BaO<sub>6</sub>SrZr<sub>2</sub> (P4/mmm), P4/mmm site ordering, fraction of unlike pairs = 67%; PW91 (remark: doubtful: it includes the strain energy of another functional's geometry); energy relative to the Imm2 order: 11.23 meV/atom
PbSiSn<sub>2</sub> (Pmm2), (001) in-plane biaxial strain of -1.5%; DFT (LDA); energy relative to the unstrained cell: 3.594 meV/atom; mean in-plane stress, positive in tension: -1.307 GPa